Calculated properties

compound; symmetry; system; functional; result
La2WMoN6; Pmm2; -2.4% uniaxial strain along [010]; PBE; "maximum distance from N to its first-shell neighbors 2.018 Å; average transverse strain 1.422 %"
Ga4TeSe3; P-3m1; P-3m1 order with 0% unlike pairs; HSE06; calculated minimum vertical band gap 1.482 eV